Calculated properties

[LDA] AsBaFMg (P4/nmm, #129): calculated direct band gap = 1.469 eV
[PBEsol] HgS3Zn2 (Fdd2, #43), (010) face, 11.7 Å thick layer: calculated direct band gap = 1.477 eV